Calculated properties

| crystal | space group | case | functional | remark | result | experiment |
|---|---|---|---|---|---|---|
| Cu2MnSn | Cmcm | (001) surface, 6.5 Å film | WC | doubtful | spin polarisation near the Fermi level -21.55 % | - |
| MgZn3O4 | Cm | (010) surface, 8.2 Å film | MACE-MPA-0 (machine-learned potential) | - | surface energy γ 1.04 J/m² | - |
| BaCdPF | P4/nmm, #129 | (100) slab, 8.7 Å thick film | HSE06 | - | ionisation energy 4.02 eV | - |
| PbBrI | R3m, #160 | 2D sheet, 2 monolayers | vdW-DF-cx | - | cleavage energy Ecl 0.26 J/m² | - |
| TlAlF4 | I4/mcm, #140 | neutral fluorine monovacancy (2-fold site), 24-atom host supercell | LDA | doubtful: the moment doesn't fit the electron count, so bands are partly filled on this k-mesh | total spin magnetic moment of the cell 0.794 Bohr magnetons; largest local magnetic moment (spin contribution) 0.054 Bohr magnetons | - |
| Ge11Si | P1, #1 | neutral germanium monovacancy (site 5 of 11), 24-atom host supercell | PBE | doubtful | total spin magnetic moment of the cell 0.101 Bohr magnetons; largest local magnetic moment (spin contribution) 0.019 Bohr magnetons | - |
| Ti2SiGeO8 | Immm, #71 | - | rigid-ion Morse (force field) | - | V/N 9.7 Å³/atom | - |
| GaAl4Sb5 | Cm, #8 | neutral antimony-on-gallium antisite defect, 50-atom host supercell, chemical potentials taken from the elemental phases | LDA | doubtful: it includes the strain energy of another functional's geometry | ΔEf 1.49 eV | - |
| InTe | Fm-3m, #225 | (001) slab, 18.9 Å thick film | PW91 | - | average DOS within approximately ±0.2 eV of the Fermi level 0.471 states/eV per atom | - |
| orthorhombic PtSi | Pnma | - | PBEsol | - | average DOS within approximately ±0.2 eV of the Fermi level 0.225 states/eV per atom | - |
| ZrTe5 | Cmcm, #63 | 2D sheet, 2 monolayers | vdW-DF-cx | - | WF 4.51 eV | - |
| TaP | I4_1md, #109 | - | r²SCAN | - | V/N 15.7 Å³/atom | - |
| CaF2-type NiSi2 | - | (111) slab, 15.6 Å thick film | PET-OMat-S (machine-learned potential) | - | surface energy γ 1.11 J/m² | - |
| ZrSnS4 | P2/m, #10 | 2D sheet, 4 monolayers | optB86b-vdW | doubtful: the gap is so narrow that the bands may be crossed or inverted | computed smallest direct gap 0.824 eV | - |
| rhombohedral BaTiO3 | R3m, #160 | - | HSE06 | - | computed widest gap in the density of states around EF 3.739 eV; computed energy separation between the highest filled and lowest empty states 3.739 eV | BaTiO3 (tetragonal, P4mm): band gap 3.3 eV |
| InGaN2 | R-3m, #166 | (010) slab, 7.9 Å thick film | PBE | - | mean nearest-neighbour (NN) spacing 2.109 Å; vertical distance between the film's topmost and bottommost nuclei 6.652 Å; minimum interatomic distance 2.037 Å | - |